{"compound": "Ca6NiIn", "space_group": "P21/m", "method": "r²SCAN", "density [g/cc]": 2.55, "cohesive energy [eV per atom]": 2.60, "N(EF) [per eV per atom]": 0.736}
{"compound": "W2ZrO8 (001)", "space_group": "C2/c", "method": "r²SCAN", "ionization potential (IP) [eV]": 8.3}